First-principles data

Q: What does r²SCAN+rVV10 give for a surface O atom (bonded to Si, and to Hf of the adsorbate; 0.3 Å below the adsorbate-free surface's top heavy atom) beside the adsorbed product of the step O-HfCl3* + H2O2 → O-HfCl2(OOH)* + HCl (earlier: HfCl4 binds at O-H and loses Cl as HCl) on α-cristobalite SiO2(101) surface with 4.9 single silanol groups per nm² (coverage 0.61 × 10¹⁴ cm⁻²) (remark: the product may have lower forms)?
A: The interatomic distance between bonded O and Si atoms is 1.62 Å and the r(O_surf–Hf_ads) is 1.93 Å.